First-principles data

formula  symmetry  system  method  remark  substitution energy [eV]
ZnHg$_{2}$Te$_{3}$  I$\bar{4}$m2  tellurium-site phosphorus ($\mathrm{P_{Te}}$) (next to 4 Hg), 1 in 15  DFT (LDA)  doubtful: it includes the strain energy of another functional's geometry  0.87
ZnBa$_{2}$NAs  P2$_{1}$/m  zinc-site aluminum ($\mathrm{Al_{Zn}}$), 1 in 8  SevenNet-0 (machine-learned potential)  -  -0.80
Pd$_{2}$Si (palladium silicide)  P31m  silicon-site antimony ($\mathrm{Sb_{Si}}$) (site 2 of 2), 1 in 9  r2SCAN+SOC  doubtful: it includes the strain energy of another functional's geometry  0.69
Pt$_{2}$TaSe$_{6}$  P$\bar{3}$m1  tantalum-site niobium ($\mathrm{Nb_{Ta}}$), 1 in 4  PET-OMat-S (machine-learned potential)  doubtful: it includes the strain energy of another functional's geometry  -0.14
Hg$_{2}$Cd$_{3}$S$_{3}$Se$_{2}$  C2  mercury-site thallium ($\mathrm{Tl_{Hg}}$), 1 in 6  PET-MAD-S 1.6 (machine-learned potential)  -  0.06
MgBaS$_{2}$O$_{8}$  R$\bar{3}$  sulfur-site selenium ($\mathrm{Se_{S}}$), 1 in 8  SevenNet-l3i5 (machine-learned potential)  -  3.39
Ga6PAs4Sb  Pmm2  Te substituting for As (site 3 of 4), 1 in 8  DFT-PBEsol  doubtful  0.82
YbAl$_{2}$ (ytterbium dialuminide)  Fd$\bar{3}$m  aluminum-site nickel ($\mathrm{Ni_{Al}}$), 1 in 16  MACE-MPA-0 (machine-learned potential)  -  -0.38
L10 IrV  -  iridium-site niobium ($\mathrm{Nb_{Ir}}$), 1 in 16  r2SCAN+rVV10  -  0.95
Sn$_{2}$Si$_{3}$C$_{2}$Ge$_{3}$  I$\bar{4}$m2  silicon-site gallium ($\mathrm{Ga_{Si}}$) (next to 4 C), 1 in 15  BEEF-vdW  doubtful: it includes the strain energy of another functional's geometry  -1.07
Ba2EuSbO6  Fm-3m  La substituting for Ba, 1 in 8  MACE-MPA-0 (machine-learned potential)  -  -1.27
HfTiNi2Cu2In2  P-4m2  Tl substituting for In (site 1 of 2), 1 in 8  r2SCAN+SOC  doubtful: it includes the strain energy of another functional's geometry  0.88
4H-ZnS  P63mc  Be substituting for Zn (site 1 of 2), 1 in 16  DFT-HSE06  -  -0.16
B19 PdTi  Pmma  titanium-site zirconium ($\mathrm{Zr_{Ti}}$), 1 in 16  PET-MAD-S 1.6 (machine-learned potential)  -  0.03
Pt2Al3  P-3m1  Na substituting for Pt, 1 in 18  OFR2  doubtful: it includes the strain energy of another functional's geometry  4.14
wurtz-stannite MnCu$_{2}$SiS$_{4}$  -  sulfur-site antimony ($\mathrm{Sb_{S}}$) (site 2 of 3), 1 in 16  DFT (LDA)  doubtful: it includes the strain energy of another functional's geometry  2.80